formula & symmetry & system & functional & remark & computed electronic band gap [eV] & observed \\
\hline
Ba$_2$LaSbO$_6$ & Fm$\bar{3}$m & - & r2SCAN meta-GGA & - & 4.92 & - \\
L12 TiIr3 & Pm-3m & at 6 GPa & TPSS & - & 0.00 & - \\
La & Im-3m & - & PBEsol+D3(BJ) & - & 0.00 & band gap 0 eV (γ, metallic, no gap) \\
lanthanum yttriate (LaYO$_3$) & R$\bar{3}$ & R-3 order with 61% unlike pairs & M06-2X & doubtful: a label or description may not fit the structure that was computed & 7.84 & - \\